DFT results

PBEsol ΔSCF on r2SCAN+rVV10 geometries run on α-cristobalite SiO2(101) with 4.9 single silanols per nm², C atom (in C8H21HfN2O; bonded to 2 H, N and C; one of 4 alike) of the adsorbed product of the step O-Hf(NEt2)3* + H2O → O-Hf(NEt2)2(OH)* + HNEt2 (earlier: Hf(NEt2)4 binds at O-H and loses NEt2 as HNEt2), coverage 0.61 per nm² (remark: its lab check passed, but had no case like this; the product may have lower forms) finished: BE(C 1s) relative to E_vac of the surface prior to adsorption (single-line experimental calibration) = 290.55 eV
PBEsol ΔSCF on r2SCAN+rVV10 geometries run on uncovered (0001) face of ruthenium, C atom (bonded to 3 H and C) of intact adsorbed RuCpEt(CO)2, adsorbed at a surface density of 0.99 × 10¹⁴ per cm² (remark: its lab check passed, but had no case like this; at best metastable, as a reacted form is lower; the hole is probably overscreened in this small cell; a charge-transfer final state, so the main line may lie higher) finished: binding energy E_b of the carbon 1s level with respect to the Fermi energy after calibration to one experimental line = 284.54 eV
PBEsol ΔSCF on r2SCAN+rVV10 geometries run on amorphous Al₂O₃ with 7.2 OH groups/nm², C atom (in C2H6Al; bonded to 3 H and Al; one of 2 alike) of reacted AlMe3 (split into C2H6Al (on O) and CH3 (on Al)), adsorbed at a surface density of 0.90 × 10¹⁴ per cm² (remark: its lab check passed, but had no case like this; one small patch, and a learned potential made the glass; the surface is metastable, as it has a lower form; other products may be lower) finished: BE(C 1s) relative to E_vac of the surface prior to adsorption (single-line experimental calibration) = 288.10 eV
RPBE ΔSCF on r2SCAN+rVV10 geometries run on pristine RuAl (110) facet, C atom (in C2H5; bonded to 2 H and C, and to 2 Ru of the surface; one of 2 alike) of reacted GaEt3 (split into C2H5Ga (on Al and Ru) and 2 × C2H5 (on Ru)), adsorbed at a surface density of 1.00 × 10¹⁴ per cm² (remark: its lab check passed, but had no case like this; other products may be lower) finished: binding energy E_b of the carbon 1s level with respect to the Fermi energy after calibration to one experimental line = 284.81 eV
r2SCAN ΔSCF on r2SCAN+rVV10 geometries run on hydroxylated monoclinic HfO₂(1̄11) surface (2.3 terminal OH/nm², 2.3 bridging OH/nm²), C atom (bonded to 4 F) of intact adsorbed CF4, adsorbed at a surface density of 0.76 × 10¹⁴ per cm² (remark: its lab check passed, but had no case like this; less sure, as electrons probably drifted into a level that the hole pulls down) finished: BE(C 1s) relative to E_vac of the surface prior to adsorption (single-line experimental calibration) = 300.96 eV
r2SCAN ΔSCF on r2SCAN+rVV10 geometries run on Ir(111)-(2×2) with 0.25 ML of O in fcc sites, C atom (in CH3Al; bonded to 3 H and Al) of reacted AlHMe2 (split into CH3Al (on Ir and O), H (on Ir) and CH3 (on O)), adsorbed at a surface density of 0.98 × 10¹⁴ per cm² (remark: its lab check passed, but had no case like this; other products may be lower) finished: binding energy E_b of the carbon 1s level with respect to the Fermi energy after calibration to one experimental line = 283.01 eV
PBEsol ΔSCF on r2SCAN+rVV10 geometries run on clean (100) surface of silicon with p(2×2) ordering of buckled dimers, C atom (in C2H6B; bonded to 3 H and B; one of 2 alike) of reacted BMe3 (split into C2H6B (on Si) and CH3 (on Si)), adsorbed at a surface density of 0.85 × 10¹⁴ per cm² (remark: its lab check passed, but had no case like this; other products may be lower) finished: BE(C 1s) relative to E_vac of the surface prior to adsorption (single-line experimental calibration) = 289.20 eV
r2SCAN ΔSCF on r2SCAN+rVV10 geometries run on Mo(110), with half a layer of O in threefold hollows (2×1), C atom (in C8H10O2Ru; bonded to 2 H, C and Ru; one of 2 alike) of reacted tricarbonyl(2,3-dimethylbutadiene)ruthenium (split into C8H10O2Ru (on Mo and O) and CO (on Mo)), coverage 0.89 per nm² (remark: its lab check passed, but had no case like this; other products may be lower) finished: binding energy E_b of the carbon 1s level with respect to the Fermi energy after calibration to one experimental line = 283.86 eV
r2SCAN ΔSCF on r2SCAN+rVV10 geometries run on bare, unpassivated amorphous InGaZnO₄, C atom (in CH3; bonded to 3 H, and to In of the surface) of reacted AlMe3 (split into C2H6Al (on O and Zn) and CH3 (on In)), adsorbed at a surface density of 0.86 × 10¹⁴ per cm² (remark: its lab check passed, but had no case like this; one small patch, and a learned potential made the glass; other products may be lower) finished: BE(C 1s) relative to E_vac of the surface prior to adsorption (single-line experimental calibration) = 289.48 eV